Calculated properties

intermetallic Sr4GaBi (110) [C2/c], 15.1 Å film
functional: DFT (PBEsol)
remark: doubtful: a label or description may not fit the structure that was computed
WF: 2.6 eV

titanium niobium nitride Ti3NbN4 [Pm-3m], Bi_{Nb} defect, 1 in 4
functional: DFT (PBEsol)
density of electronic states g(E) within roughly 0.4 eV on either side of the Fermi level: 0.409 states/eV per atom